Computed values

rock-salt LaS in Fm-3m | PBEsol | density of states within about 0.2 eV of the Fermi level 0.538 states/eV per atom | mean Fermi velocity 7.339 10⁵ m/s | shear modulus (Hill average) 43.77 GPa | Young's modulus (Hill average) 113.1 GPa | elastic constant C11 221.4 GPa | elastic constant C12 25.17 GPa
ordered Ta0.5Nb0.5N in Pmma, uniaxial strain ε = -0.5% along [010] | PBE | density of states within about 0.2 eV of the Fermi level 0.185 states/eV per atom | energy relative to the unstrained cell 0.488 meV/atom | uniaxial stress, positive in tension -2.565 GPa
hexagonal diamond elemental tin, (11-20)-plane biaxial strain: -2% | PBE | density of states within about 0.2 eV of the Fermi level 0.056 states/eV per atom | energy relative to the unstrained cell 7.269 meV/atom | mean in-plane stress, positive in tension -1.577 GPa
VHf7 in P-6m2, keeping the Ti7V lattice | PBEsol | density of states within about 0.2 eV of the Fermi level 0.895 states/eV per atom | spin polarisation near the Fermi level 16.39 % | largest spin moment on one atom 0.906 μB
CoPd3 in P4/mmm, at 4 GPa | LDA | density of states within about 0.2 eV of the Fermi level 1.662 states/eV per atom | mean Fermi velocity 2.031 10⁵ m/s | spin polarisation near the Fermi level -47.62 % | largest spin moment on one atom 1.932 μB [lab value: CoPd3 (phase not stated) at ambient pressure: ordered moment = 1.92 μB (for Co, neutron diffraction)]
Ru2Ta in Fd-3m | PBE | density of states within about 0.2 eV of the Fermi level 1.241 states/eV per atom
NiCo2Ti3Si3 in Amm2, uniaxial strain ε = +3% along [100] | PBE | density of states within about 0.2 eV of the Fermi level 0.706 states/eV per atom
Pt2PdIrSi4 in Pm, on the lattice of Pt2PdNiSi4 | PBEsol | density of states within about 0.2 eV of the Fermi level 0.225 states/eV per atom
WMoN2 in P-3m1, +1.2% biaxial strain in the (0001) plane | PBEsol | density of states within about 0.2 eV of the Fermi level 0.436 states/eV per atom | mean Fermi velocity 7.327 10⁵ m/s | energy relative to the unstrained cell 5.803 meV/atom | mean in-plane stress, positive in tension 8.103 GPa
Al3Ru in Cmmm, keeping the AgAl3 lattice | PBE | density of states within about 0.2 eV of the Fermi level 0.782 states/eV per atom | spin polarisation near the Fermi level -20.01 % | largest spin moment on one atom 0.229 μB
HfN (hafnium(III) nitride) in Fm-3m, keeping the NbN lattice | PBE+SOC | density of states within about 0.2 eV of the Fermi level 0.274 states/eV per atom | mean Fermi velocity 11.53 10⁵ m/s
BeSnCTe in I212121, at 3 GPa | r2SCAN (remark: doubtful) | density of states within about 0.2 eV of the Fermi level 0.102 states/eV per atom
MoTaSe4, ultrathin sheet, uniaxial strain of +2% in the sheet plane, transverse to the shortest primitive vector | LDA | density of states within about 0.2 eV of the Fermi level 0.611 states/eV per atom | energy relative to the unstrained cell 3.540 meV/atom | uniaxial stress, positive in tension 1.905 N/m
FeNiNaAs2 in I-4m2 | PBEsol | density of states within about 0.2 eV of the Fermi level 0.497 states/eV per atom
C15 Pt2Na, 2.5 GPa | PBE | density of states within about 0.2 eV of the Fermi level 0.377 states/eV per atom
FeZrBa2O6 in Fm-3m | r2SCAN | density of states within about 0.2 eV of the Fermi level 0.158 states/eV per atom | spin polarisation near the Fermi level 99.99 % | largest spin moment on one atom 3.557 μB